DFT results

At the MACE-MPA-0 (machine-learned potential) level, Ba2Zn3CdO6 (C2, monoclinic) shows a formation energy from the elements of -1.83 eV atom⁻¹.
According to r²SCAN, CaBaTi2O6 (Amm2) has a formation energy from the elements of -3.44 eV atom⁻¹.
At the optPBE-vdW level, Bi2STeF2 (P3m1, trigonal) shows a formation energy from the elements of -1.28 eV atom⁻¹.
At the SevenNet-0 (machine-learned potential) level, TiMoNi2Zn2 (P-3m1, trigonal) shows a formation energy from the elements of -0.23 eV atom⁻¹.
According to r²SCAN, VRu3 (Pm-3m, cubic) has a formation energy from the elements of -0.09 eV atom⁻¹.
According to r²SCAN, cobalt(II) metavanadate (CoV2O6) (C2/m, monoclinic) has a formation energy from the elements of -2.23 eV atom⁻¹.
At the r²SCAN level, Ni8SnGe (C2/m, monoclinic) shows a formation energy from the elements of 0.07 eV atom⁻¹.
According to HSE, SrIrZn2 (R3m, rhombohedral) (remark: doubtful: it includes the strain energy of another functional's geometry) has a formation energy from the elements of -0.30 eV atom⁻¹.